Calculated properties

According to DFT (r2SCAN), Na2B4O7 (I41cd) has a high-frequency relative permittivity of 2.41, a lowest optical phonon frequency ω_opt(Γ) of 55 1/cm, a highest phonon frequency at Γ with the non-analytical term correction of 1476 1/cm and a mean infrared-active phonon frequency of 162 1/cm. At the DFT (r2SCAN) level, Ca4 O9 Ta2 (P-3c1, no. 165) shows a high-frequency relative permittivity of 3.64, a lowest optical phonon frequency ω_opt(Γ) of 68 1/cm and a highest phonon frequency at Γ with the non-analytical term correction of 774 1/cm. According to r2SCANh, T2-MgAl2C2 (P-3m1) has a high-frequency relative permittivity of 7.01, a lowest optical phonon frequency ω_opt(Γ) of 223 1/cm and a highest phonon frequency at Γ with the non-analytical term correction of 851 1/cm. At the PBE0 level, B1 Lu1 O3 (R-3c, no. 167) shows a high-frequency relative permittivity of 2.87, a lowest optical phonon frequency ω_opt(Γ) of 34 1/cm and a highest phonon frequency at Γ with the non-analytical term correction of 1417 1/cm.